Task: estimate the PBEsol result for ilmenite-type SnMgO₃.
Answer: lowest optical phonon at the zone centre (negative if imaginary) 153.8 cm⁻¹, mean lattice thermal conductivity at 300 K 12.94 W/(m K), lattice thermal conductivity across the c axis at 300 K 13.08 W/(m K), lattice thermal conductivity along the c axis at 300 K 12.66 W/(m K) and mean lattice thermal conductivity at 300 K with a single isotope of each element 13.23 W/(m K)
Measurements on SnMgO3 (phase not stated) find a thermal conductivity of 0.0808 W/(cm K) (321.7 K, bulk density 5.18 g/cm3, water absorption 0.26%).

Task: estimate the PBEsol result for Li₂CN₂ (I4/mmm) (+1% [001] uniaxial strain).
Answer: mean transverse strain -0.454 %

Task: estimate the PBEsol result for Au₃CuSc₄ (Im3̄m).
Answer: energy of formation -0.7 eV/atom

Task: estimate the HSE06@PBE result for rutile SnO₂ (P4₂/mnm) ((001)-plane biaxial strain: -2.4%).
Answer: calculated band gap 2.9 eV
Experiment gives unstrained SnO2 (tetragonal, P42/mnm) a band gap of 3.6 eV.

Q: What does PBEsol on HSE06 bands + spin-orbit coupling give for antifluorite Mg₂Si (-1.5% [110] uniaxial strain) (remark: doubtful)?
A: The hole mobility at 300 K (across the stress, on average) is 120.1 cm²/(V s).
Experiment gives unstrained Mg2Si (antifluorite, Fm-3m) a hole mobility of 70 cm²/(V s) (298 K).

Task: estimate the PBEsol result for TiSi₂C₃ (P3m1) (remark: doubtful).
Answer: mean electronic relative permittivity 11.50 and long-wavelength refractive index (mean over directions) 3.390

Q: What does r²SCAN give for CaNi2P2 (I4/mmm)?
A: The resistivity times mean free path, ρλ (along c) is 10.13 10⁻¹⁶ Ω m².

Task: estimate the PBE result for B2 CoGa (Pm-3m).
Answer: elastic constant C44 106.8 GPa, Poisson's ratio (Hill average) 0.334, longitudinal speed of sound in a polycrystal 5.457 km/s, transverse speed of sound in a polycrystal 2.724 km/s and elastic Debye temperature 397.7 K